Simulation summary

formula & symmetry & case & method & remark & formation enthalpy [eV] \\
\hline
F$_{5}$MgMo & C2/c & neutral missing F atom (VF) (site 3 of 3), 28-atom host supercell, chemical potentials taken from the elemental phases & DFT-HSE06 & not the ground state; doubtful: it includes the strain energy of another functional's geometry & 5.73 \\
Ca$_{2}$Ni$_{4}$P$_{3}$Zn & P$\bar{4}$m2 & neutral missing P atom (VP) (5-fold site), 30-atom host supercell, chemical potentials taken from the elemental phases & DFT-PBEsol & - & 3.53 \\
Ga$_{5}$Ti$_{3}$ & Pmmm & neutral missing Ga atom (VGa) (site 4 of 4), Ga-rich case, periodic cell with 32 atoms & PET-OMAD-S (machine-learned potential) & - & 1.81 \\
Zr3V2C5 & R-3m & neutral Zr vacancy (site 1 of 2), 40-atom cell, from the pure elements & mBEEF & doubtful: it includes the strain energy of another functional's geometry & 8.02 \\
ZrZnInAl & Pmmm & neutral In vacancy, 32-atom cell, from the pure elements & PET-OMat-S (machine-learned potential) & - & 1.19 \\
Si$_{2}$Y$_{3}$ & P4/mbm & neutral missing Si atom (VSi), Y-rich case, periodic cell with 30 atoms & r²SCAN+rVV10 & - & 0.69 \\
Au2AgInSb & P3m1 & neutral Ag-on-Sb antisite, 30-atom cell, from the pure elements & optB88-vdW & doubtful: it includes the strain energy of another functional's geometry & -0.02 \\
GeSc$_{4}$Se$_{3}$ & I4/mmm & neutral missing Se atom (VSe) (site 1 of 2), 32-atom host supercell, chemical potentials taken from the elemental phases & DFT-r2SCAN & - & 4.24 \\
Sn4Ge3 & P1 & neutral Li interstitial, 28-atom cell, Ge-rich & rev-vdW-DF2 & - & -0.36 \\
AlK$_{3}$O$_{3}$ & C2/m & neutral missing K atom (VK) (site 2 of 3), 28-atom host supercell, chemical potentials taken from the elemental phases & DFT-r2SCAN & - & 3.37 \\
ordered Sn$_{0.1}$Ge$_{0.3}$Si$_{0.6}$ & Cm & neutral missing Si atom (VSi) (site 4 of 6), 30-atom host supercell, chemical potentials taken from the elemental phases & DFT-PBEsol & doubtful & 2.45 \\
CrMo$_{3}$ & Pm$\bar{3}$n & neutral Mo-on-Cr antisite defect (MoCr), Mo-rich case, periodic cell with 32 atoms & SevenNet-0 (machine-learned potential) & - & -0.13 \\